* trigonal SrMg$_2$Sb$_2$(0001) grown on cubic InSb(111)A: r2SCAN+rVV10 with HSE06 band edges valence-band offset (SrMg$_2$Sb$_2$ minus InSb) 0.000757 eV, conduction-band offset (SrMg$_2$Sb$_2$ minus InSb) 1.21 eV
* tetragonal Ga$_2$AsP(100) [zincblende (110)] deposited on tetragonal Ba$_2$ZnN$_2$(101): r2SCAN+rVV10 work of separation W$_{sep}$ 0.696 J m⁻², minimum interfacial distance 1.89 Å, interface dipole potential 2.83 eV